Computed values

According to DFT-LDA, cerium-alloyed rutile TiO2 containing 1 Ce in place of Ti per 16 formula units (stress-free, space group Fmm2, the ideal rutile cell's axes a ≤ b, single domain at 0 K and fixed strain) (remark: the same calculation in r2SCAN+rVV10 missed its lab check; the rutile cell can't hold a distortion that may lower it; a very soft mode makes the permittivity uncertain along one axis; functionals disagree over twofold along one direction; functionals disagree on how polar it is; the cell is polar, so this may be a frozen ferroelectric's response; its symmetry isn't settled; undoped rutile TiO2 comes out much too soft) has a lowest principal static permittivity of 252, a middle principal static permittivity of 2830 and a lower bound on the highest principal static permittivity of 1800.
At the RPBE level, Ta diffusion along the coincidence interface of Ru(0001) with Si-terminated 3C-SiC(111) (4:3 coincidence cell, rotation angle 30°, SiC strained by 1.4% and 1.4%) (remark: the same calculation in r2SCAN missed its lab check; an idealized interface) shows a migration barrier of the pair of substitutional Ta and a vacancy on Ru sites (along [2-1-10]) of 2.52 eV and a migration barrier of the pair of substitutional Ta and a vacancy on Ru sites (along [01-10]) of 2.52 eV.
According to r2SCAN meta-GGA, S in place of Mo at the coincidence heterointerface of tetragonal MoSi2(110) and pure Ru(0001) (one solute per 1.24 nm² of interface, lattice-matched at 7:19 surface cells with a 4.2° twist, mismatch strain of 1.6% and 1.3% taken up by Ru) (remark: not checked against measurements; an idealized interface, with no sites tried inside the Ru) has a segregation energy from a substitutional site in bulk MoSi2 (negative if bound) (most stable site) of -3.38 eV.
At the DD-PBE0 on HSE06 geometries level, antisite As on the Ga sublattice paired with Be substituting for Ga (As_Ga–Be_Ga) in zinc blende gallium monoarsenide [F-43m] (charge 0, spin 1/2, about Cs symmetry, nucleus: As with 1 Be at 2.29 Å, 2 Ga at 2.47 Å and 1 As at 2.54 Å, 4.31 Å from the atom with the most spin) shows a quadrupole coupling eQVzz/h of ⁷⁵As of 144 MHz and a net spin on the atom (in its Voronoi cell) of 0.163 electrons.
At the G0W0@ωB97X-D3(BJ)//ωB97X-D3(BJ) level, gaseous dioxane (name: 1,4-dioxane) shows a binding energy of occupied level 1 (counted from the highest, with levels of like energy grouped) of 9.6 eV, a binding energy of occupied level 2 (counted from the highest, with levels of like energy grouped) of 10.9 eV, a binding energy of occupied level 3 (counted from the highest, with levels of like energy grouped) of 11.5 eV, a binding energy of occupied level 4 (counted from the highest, with levels of like energy grouped) of 13.2 eV, a binding energy of occupied level 5 (counted from the highest, with levels of like energy grouped) of 13.3 eV and a binding energy of occupied level 6 (counted from the highest, with levels of like energy grouped) of 13.3 eV.
According to optB88-vdW//rev-vdW-DF2, decomposition of adsorbed CH3OH to adsorbed CH3 and adsorbed OH on the Rh(100) surface (remark: the same calculation in rev-vdW-DF2 missed its lab check) has an activation barrier from the adsorbed reactant of 1.40 eV and an energy of the transition state relative to the gas-phase reactant of 0.69 eV.
According to r²SCAN+rVV10, a (110)-cut slab of alpha-PbO2-type SnO2 (Pbcn) with 4 cationic layers and vacuum on both sides (2 adsorbed HF per face per 39 Å² surface unit cell, indices based on a 4.7 × 5.7 × 5.2 Å unit cell) (remark: not checked against measurements) has a surface energy (mean of both faces, relative to the crystal and free HF at 0 K) of -0.31 J/m², an energy relative to the bulk rutile (P42/mnm) phase and free HF at 0 K of -52.4 meV per cation, an energy of the crystal that it was cut from relative to the bulk rutile (P42/mnm) phase of 41.3 meV per cation and an energy change from the bare film (per HF taken up, negative if favorable) of -2.453 eV.
According to DD-r²SCAN, a vacant Ga site paired with interstitial F (Va_Ga–F_i) in wurtzite gallium mononitride [P63mc] (spin magnetic moments of 1 and 2 μB in charge states +1 and 0, respectively) (remark: the spin is unsure; may be a broken-symmetry spin state; the same atoms are lower as another defect; such values missed their lab check) has a vertical emission energy if radiative (electron capture at charge +1) of 1.72 eV, a vertical photoionization energy (electron release from charge 0) of 2.96 eV, a vertical emission energy if radiative (hole capture at charge 0) of 0.73 eV and a vertical photoionization energy (hole release from charge +1) of 1.98 eV.
According to r2SCAN meta-GGA, S diffusion along the coincidence interface of Rh(111) with TiN(001) (16:11 coincidence cell, rotation angle 4.3°, TiN strained by 2.4% and -0.8%) (remark: this method missed its lab check; an idealized interface) has an energy of the substitutional S above the most stable state of S there of 0.00 eV, an energy of the pair of substitutional S and a vacancy on Rh sites above the most stable state of S there of 0.40 eV and an energy of the S interstitial or interstitialcy above the most stable state of S there of 0.75 eV.
According to LAK on r²SCAN geometries, a Zn atom (bonded to 4 O; 3.09 Å from the defect) at an O vacancy holding one H (charge +1; as H on metal; the missing O was bonded to 3 In; nearest metals In at 2.1 Å, In at 2.2 Å, In at 2.5 Å, Zn at 3.1 Å and Zn at 3.1 Å) in amorphous In-Zn-O with In:Zn = 2:1 (remark: such values missed their lab check; a learned potential made the glass) has a quadrupole coupling C_Q of ⁶⁷Zn of 26.6 MHz.
According to r2SCAN meta-GGA, Sc migration by the vacancy mechanism in ZrB2 [P6/mmm] (on Zr's site, paired with a vacancy of Zr) has a Bader charge of Sc (at the transition state) of 1.47 e, a magnetic moment of Sc (at the transition state) of 0 μB, a relaxation volume (at the transition state) of 1.1 Å³, a shortest Sc-B distance (at the transition state) of 2.46 Å and a shortest Sc-Zr distance (at the transition state) of 2.70 Å.
According to r²SCAN on HSE06 geometries, In substituting for Hf paired with S substituting for O (In_Hf–S_O) in monoclinic hafnium(IV) oxide [P21/c] (charge 0, spin 1/2, on the O site with 3 Hf at a mean 2.08 Å, about C1 symmetry, nucleus: O with 2 Hf at 2.06 to 2.07 Å, 1 In at 2.34 Å and 1 S at 2.36 Å, 2.36 Å from the atom with the most spin) (remark: this charge is never the stable one; in a test radical the isotropic part was over 25% off the all-electron value) has an isotropic ¹⁷O hyperfine coupling a of -78.6 MHz and an axial ¹⁷O hyperfine coupling b (A∥ = a + 2b) of -56.5 MHz.
According to HSE06 ΔSCF on r²SCAN+rVV10 geometries, a Cl atom (bonded to Ga of the surface) of reacted SiH2Cl2 (split into SiH2 (on O) and 2 × Cl (on Ga)) on β-Ga2O3 (010) surface without adsorbates (areal coverage of 0.73 per square nanometer) (remark: its lab check passed, but had no case like this; the surface is metastable, as it has a lower form; other products may be lower) has a core-level Cl 2p3/2 binding energy (from the vacuum level of the adsorbate-free surface, calibrated to one measured line) of 204.47 eV.
According to RPBE on rescaled r²SCAN geometries, an isolated 3.11 nm thick (10-10) slab of hexagonal Re (rhenium) [P63/mmc] (26-atomic-layer slab, Re-terminated on both sides with an unrelaxed first interlayer spacing of 0.80 Å) (remark: not checked against measurements) has an excess energy over the bulk crystal (0 K) of 0.163 eV/atom and an excess energy per nominal surface area (0 K) of 2.72 J/m².
At the detailed balance with unit sticking on r²SCAN+rVV10//rev-vdW-DF2 level, Al(CH2CHCH2)(CH3)2 adsorbed on the Al-terminated Ni2Al3(10-11) surface (remark: the same calculation in rev-vdW-DF2 missed its lab check on binding energies) shows a log10 of the desorption rate constant in s⁻¹ (200 °C) of -6.3, a log10 of the desorption rate constant in s⁻¹ (300 °C) of -1.9 and a log10 of the desorption rate constant in s⁻¹ (400 °C) of 1.2.
According to r²SCAN+rVV10//rev-vdW-DF2, adsorbed HI on Al3Sc(111) (mixed Al/Sc termination, I precoverage 6.0 nm⁻²) (surface cell area 1.16 nm²) (remark: the same calculation in rev-vdW-DF2 missed its lab check on clean surfaces) has an adsorption energy (negative if bound) of -0.26 eV.
At the r²SCAN+rVV10 level, a C atom (in a molecule with no bond to the surface; bonded to 4 C; one of 2 alike) of intact adsorbed 2,2,6,6-tetramethyl-3,5-heptanedione (enol) on Si3N4(0001) (β phase, NH2: 6.0 nm⁻², NH: 6.0 nm⁻²) (areal coverage of 0.67 per square nanometer) shows a shortest bond length C-C of 1.53 Å, a longest bond length C-C of 1.54 Å and a height above the adsorbate-free surface's top heavy atom of 3.5 Å.
At the RPBE on r²SCAN geometries level, an extra In atom in amorphous Ta4N (relaxed from the largest voids, mean over sites) (remark: the same calculation in r2SCAN missed its lab check; a learned potential made the glass; single hops understate the barrier to diffusion) shows a barrier of the easiest single hop of 1.97 eV and a solution energy at the easiest hop's saddle (against bulk In) of 2.83 eV.
According to optB88-vdW//rev-vdW-DF2, SiH2Cl2* dissociating into SiH2Cl* and Cl* on Ru/Si-terminated RuSi (CsCl type) (110) precovered with 3.1 PF3 per square nanometre (surface cell area 0.97 nm²) (remark: the same calculation in rev-vdW-DF2 missed its lab check on clean surfaces' barriers; the barrier may be too high, as the path starts above the reactants' lowest state) has a reverse activation barrier from the separately adsorbed products of 0.67 eV, an energy of the transition state relative to the gas-phase reactant of -0.41 eV and an energy of the transition state less that on the clean surface, both relative to the gas of 0.23 eV.
At the binary-encounter-Bethe (BEB) theory on Hartree-Fock orbitals with an ωB97M-V threshold level, gaseous Zn(NEtMe) (name: (ethylmethylamido)zinc) (remark: not checked against measurements) shows a total electron-impact ionization cross section at 8 eV of 0.132 Å², a total electron-impact ionization cross section at 10 eV of 0.897 Å², a total electron-impact ionization cross section at 12 eV of 1.60 Å² and a total electron-impact ionization cross section at 15 eV of 2.91 Å².
According to r2SCAN meta-GGA, Mg at the (21-31) twin boundary in hcp Ru (one segregated atom for every 0.93 nm² of boundary) (remark: this method missed its lab check) has a segregation energy from a substitutional site in bulk Ru (negative if bound) (most stable site) of -0.85 eV.
According to r²SCAN-D4//ωB97X-D3(BJ), the gas-phase proton-transfer reaction Ga(OH)F2 + H2O → Ga(OH)2F + HF has a reaction enthalpy at 298 K of 21.3 kJ/mol.
According to r²SCAN-D4/SMD//B3LYP-D4, H3O⁺-assisted acid hydrolysis of the Ge-Ge σ bond in GeH2(OH)-GeH3 in water (cluster model of germanium) (extra explicit H2O: 3, etchant: 1 mol/L, pathway: direct, no adduct) (remark: this method missed its lab check; probably too high, as the hydronium must stay beside the bond; ωB97M-V's barriers for Ge and SiGe are far above those from measured etch rates) has a Gibbs energy barrier at 25 °C (largest rise from the reactants or any minimum reached first) of 173.4 kJ/mol and a log10 of the Eyring rate per bond in s⁻¹ (25 °C, 1 mol/L of etchant) of -17.6.
According to ωB97M-V//ωB97X-D3(BJ), the gas-phase protolysis SiH(N(CH3)2)3 + HBr → SiBr(N(CH3)2)3 + H2 (remark: this method missed its lab check on activation energies) has an activation enthalpy at 298 K (from separated reactants, singlet path) of 92.8 kJ/mol.